First-principles data

| crystal | symmetry | system | theory | mean outward shift of the defect site's first shell of neighbours [Å] | largest shift of a host atom [Å] |
|---|---|---|---|---|---|
| TaWN2 | #187 | neutral V_{W}, calculated in a cell of 36 atoms | PBEsol | 0.054 | 0.123 |
| CuSn3O4 | Pmm2 | neutral Sn vacancy (site 2 of 2), 32-atom cell | PBE+D3(BJ) | 0.064 | 0.207 |
| K2NaCl3 | P-3m1 | neutral Na vacancy, under -1.2% of biaxial strain in the (0001) plane ({111} on the underlying cubic axes), 24-atom cell | PBE | 0.150 | 0.159 |
| Sn3Se2Te | #164 | neutral Sn_{Te}, calculated in a cell of 24 atoms | PBEsol | -0.124 | 0.126 |
| silicon dioxide (SiO2) | #46 | neutral V_{O} (site 2 of 3), calculated in a cell of 36 atoms | PBEsol | -0.303 | 0.379 |
| GeSi3 | P3m1 | neutral Si vacancy (next to 3 Ge and 1 Si), under -1.5% of biaxial strain in the (0001) plane, 36-atom cell | PBE | -0.246 | 0.296 |
| Sn2Ge3Si3 | P1 | neutral Si vacancy (site 3 of 3), 32-atom cell | PBE | -0.342 | 1.100 |
| WHfS2Te2 | #187 | neutral Te_{S}, calculated in a cell of 24 atoms | rev-vdW-DF2 | 0.116 | 0.144 |